monoclinic zinc sulfide (Zn24S23) (Pm)
functional: r²SCAN
formation enthalpy: -0.9 eV atom⁻¹

hexagonal intermetallic Lu3Zr2Bi3 (P6_3/mcm), (0001) facet
functional: r2SCAN+rVV10
E_vac − E_F: 3.2 eV

trigonal ordered Mg0.5Cd1.5Sb4SiBr8 (P3m1), (10-13) facet
functional: r2SCAN+rVV10
remark: may be polar
surface energy σ: 0.3 J/m²

monoclinic PdSeO3 (palladium selenite) (P2_1/m)
functional: HSE
computed direct gap E_g^dir: 3.22 eV

BiGaO4 (Cmmm), interstitial He
functional: r²SCAN
E_bind (single He interstitial): -1.56 eV
volume change on inserting one He atom: 2.3 Å^3
change in total magnetic moment of the cell on adding one He atom: 0.00 μB

orthorhombic intermetallic CuAu (Pmma)
functional: r²SCAN
computed band gap E_g: 0.0 eV

tetragonal lithium magnesium bromide (Li2MgBr4) (I4/mmm)
functional: DD-r2SCANH with spin-orbit coupling
energy by which the lowest direct gap exceeds the band gap with the DD-r2SCANH functional: 0.07 eV

monoclinic Sc16Ni4KGe4Te16 (P2/m)
functional: r2SCAN+rVV10
D_calc: 5.31 g/cm^3
E_hull (compound itself excluded from the hull): 32 meV per atom
cohesive energy: 4.77 eV atom⁻¹
total DOS at the Fermi energy: 0.17 per eV per atom

Ca2NiF6 (P-3)
functional: r2SCAN+U+rVV10
mean atomic volume: 11 Å³ per atom

tetragonal platinum tin hydride (Pt2SnH2) (I4/mmm)
functional: r2SCAN+rVV10
mean atomic volume: 12 Å³ per atom

rhombohedral Zr21Si6C6N22 (R-3m)
functional: r²SCAN
mean atomic volume: 12 Å³ per atom

Sr3Si4Se (Pnma)
functional: r²SCAN
mean atomic volume: 28 Å³ per atom